isolated Pd⁰–Au⁰ atom pair, lowest electronic state found, head-on collision, by centre-of-mass energy by scalar-relativistic ωB97M-V (remark: not checked against measurements) -> r<sub>min</sub>(E = 1 eV) 2.039 angstrom, r<sub>min</sub>(E = 3 eV) 1.928 angstrom, r<sub>min</sub>(E = 10 eV) 1.736 angstrom, r<sub>min</sub>(E = 30 eV) 1.510 angstrom, r<sub>min</sub>(E = 100 eV) 1.236 angstrom, r<sub>min</sub>(E = 300 eV) 0.985 angstrom
an isolated pair of neutral Ne and Ni atoms, lowest electronic state found, head-on collision, by centre-of-mass energy by scalar-relativistic MP2 (remark: not checked against measurements) -> r<sub>min</sub>(E = 3000 eV) 0.2655 angstrom
isolated Ni⁰–Ga⁰ atom pair, lowest electronic state found, head-on collision, by centre-of-mass energy by scalar-relativistic MP2 (remark: not checked against measurements) -> r<sub>min</sub>(E = 30 eV) 1.216 angstrom, r<sub>min</sub>(E = 100 eV) 0.989 angstrom, r<sub>min</sub>(E = 300 eV) 0.772 angstrom
isolated Cl⁰–Au⁰ atom pair, lowest electronic state found, head-on collision, by centre-of-mass energy by scalar-relativistic r²SCAN (remark: not checked against measurements) -> r<sub>min</sub>(E = 1 eV) 1.725 angstrom, r<sub>min</sub>(E = 3 eV) 1.660 angstrom, r<sub>min</sub>(E = 10 eV) 1.517 angstrom, r<sub>min</sub>(E = 30 eV) 1.322 angstrom, r<sub>min</sub>(E = 100 eV) 1.069 angstrom, r<sub>min</sub>(E = 300 eV) 0.842 angstrom
isolated Be⁰–Lu⁰ atom pair, lowest electronic state found, head-on collision, by centre-of-mass energy by scalar-relativistic r²SCAN (remark: not checked against measurements) -> r<sub>min</sub>(E = 1000 eV) 0.3813 angstrom, r<sub>min</sub>(E = 3000 eV) 0.2442 angstrom
isolated Cu⁰–Pd⁰ atom pair, lowest electronic state found, head-on collision, by centre-of-mass energy by scalar-relativistic ωB97M-V (remark: not checked against measurements) -> r<sub>min</sub>(E = 1 eV) 1.851 angstrom, r<sub>min</sub>(E = 3 eV) 1.733 angstrom, r<sub>min</sub>(E = 10 eV) 1.541 angstrom, r<sub>min</sub>(E = 30 eV) 1.324 angstrom, r<sub>min</sub>(E = 100 eV) 1.064 angstrom, r<sub>min</sub>(E = 300 eV) 0.831 angstrom
isolated Mo⁰–Sn⁰ atom pair, lowest electronic state found, head-on collision, by centre-of-mass energy by scalar-relativistic r²SCAN (remark: not checked against measurements) -> r<sub>min</sub>(E = 1000 eV) 0.702 angstrom, r<sub>min</sub>(E = 3000 eV) 0.501 angstrom
isolated K⁰–Mn⁰ atom pair, lowest electronic state found, head-on collision, by centre-of-mass energy by scalar-relativistic r²SCAN (remark: not checked against measurements) -> r<sub>min</sub>(E = 1000 eV) 0.4869 angstrom, r<sub>min</sub>(E = 3000 eV) 0.3261 angstrom